## a free-standing (110) film of 4 cation layers cut from monoclinic (P21/c) ZrO2, bare
r2SCAN+rVV10 results
remark: not checked against measurements
interlayer separation Δz between cation planes 1 and 2 (plane 1 at the surface, two-face average): 1.188 angstrom
interlayer separation Δz between cation planes 2 and 3 (plane 1 at the surface, two-face average): 2.435 angstrom

## free-standing (100) slab of tetragonal (P42/nmc) Hf0.5Zr0.5O2 with 8 cation layers, indices for lattice parameters 3.6, 3.6 and 5.2 Å, cation planes alternately Hf and Zr, ε_biaxial = -3%, pristine surfaces
r2SCAN+rVV10 results
remark: not checked against measurements; the film left that phase as it relaxed, and what it became depends on the search
distance between cation planes 1 and 2, counting from the side with the higher vacuum potential: 1.681 angstrom
distance between cation planes 2 and 3, counting from the side with the higher vacuum potential: 2.018 angstrom
distance between cation planes 3 and 4, counting from the side with the higher vacuum potential: 2.008 angstrom
distance between cation planes 4 and 5, counting from the side with the higher vacuum potential: 1.951 angstrom
distance between cation planes 5 and 6, counting from the side with the higher vacuum potential: 2.010 angstrom
distance between cation planes 6 and 7, counting from the side with the higher vacuum potential: 2.010 angstrom

## free-standing (110) slab of tetragonal (P42/nmc) HfO2 with 4 cation layers, indexing cell: 3.6 × 3.6 × 5.2 Å, adsorbates: none, symmetry: constrained
r2SCAN+rVV10 results
remark: not checked against measurements; keeps its phase only while its symmetry is held
interlayer separation Δz between cation planes 1 and 2 (plane 1 at the surface, two-face average): 2.592 angstrom
interlayer separation Δz between cation planes 2 and 3 (plane 1 at the surface, two-face average): 2.554 angstrom

## a free-standing (001) film of 6 cation layers cut from anatase (I41/amd) TiO2, 2×2 cell, with 3 × (O replaced by 2 F) on each face per 57 Å² cell
r2SCAN+rVV10 results
remark: not checked against measurements
interlayer separation Δz between cation planes 1 and 2 (plane 1 at the surface, two-face average): 2.395 angstrom
interlayer separation Δz between cation planes 2 and 3 (plane 1 at the surface, two-face average): 2.376 angstrom
interlayer separation Δz between cation planes 3 and 4 (plane 1 at the surface, two-face average): 2.383 angstrom